Calculated properties

crystal, symmetry, theory, result
Pd3Pt, P-6m2, r2SCAN, nearest-neighbour Pd–Pd distance 2.76 Å; nearest-neighbour Pt–Pt distance 2.76 Å
francium thallium bromide Fr2Tl3Br5, No. 12, r2SCAN+rVV10, NN Tl–Br separation 3.20 Å; NN Fr–Br separation 3.68 Å
calcium scandium hafnium arsenide Ca3ScHf2As6, No. 12, r2SCAN, NN Hf–As separation 2.73 Å; NN Sc–As separation 2.76 Å; NN Ca–As separation 2.94 Å
Mn-Fe-Rh compound Mn3FeRh12, No. 123, r2SCAN, NN Fe–Rh separation 2.66 Å; nearest-neighbour Rh–Rh distance 2.66 Å; NN Mn–Rh separation 2.68 Å
Hf2PdZn3, Fmmm, r2SCAN, nearest-neighbour Zn–Zn distance 2.48 Å; NN Pd–Zn separation 2.56 Å; NN Hf–Zn separation 2.92 Å; NN Hf–Pd separation 2.93 Å
Li2MnOF3, P41, r2SCAN+U, NN Li–F separation 1.86 Å; NN Mn–O separation 1.86 Å
Ca-Pt-In-Sn compound Ca3PtIn3Sn2, No. 189, r2SCAN, NN Pt–In separation 2.88 Å; NN In–Sn separation 2.98 Å; NN Ca–Pt separation 3.06 Å
Sr-Ag-Sn compound SrAgSn, No. 187, r2SCAN, NN Ag–Sn separation 2.84 Å; NN Sr–Ag separation 3.46 Å
Nb-Co compound Nb2Co7, No. 69, r2SCAN, nearest-neighbour Co–Co distance 2.23 Å; NN Nb–Co separation 2.63 Å
Tl2CeSe2Cl2, I4/mmm, r2SCAN+rVV10, NN Ce–Cl separation 2.66 Å; NN Ce–Se separation 2.78 Å; NN Tl–Cl separation 3.15 Å
C18H14Cl2CoN2, No. 13, r2SCAN+rVV10, NN H–C separation 1.08 Å; NN N–C separation 1.33 Å; nearest-neighbour C–C distance 1.37 Å; NN N–Co separation 2.03 Å; NN Co–Cl separation 2.24 Å
CeCr2Si2C, No. 123, r2SCAN, NN Cr–C separation 1.99 Å; nearest-neighbour Si–Si distance 2.38 Å; NN Ce–C separation 2.70 Å
strontium ytterbium fluoride SrYbF5, No. 15, r2SCAN, NN Yb–F separation 2.21 Å; NN Sr–F separation 2.53 Å
sodium chromium tin sulfide Na2Cr2SnS6, No. 12, r2SCAN, NN Cr–S separation 2.42 Å; NN Sn–S separation 2.54 Å; NN Na–S separation 2.84 Å
NaAgCuF5, P-1, r2SCAN+U, NN Cu–F separation 1.89 Å; NN Ag–F separation 2.07 Å; NN Na–F separation 2.27 Å
La-Zn compound La13Zn2, No. 2, r2SCAN, NN La–Zn separation 3.13 Å; nearest-neighbour La–La distance 3.41 Å